First-principles data

crystal, space group, case, functional, calculated E_g [eV]
Ag2SnS2Te, Cmc21, "(100)-oriented surface, 12.3-Å-thick slab", r2SCAN meta-GGA, 1.38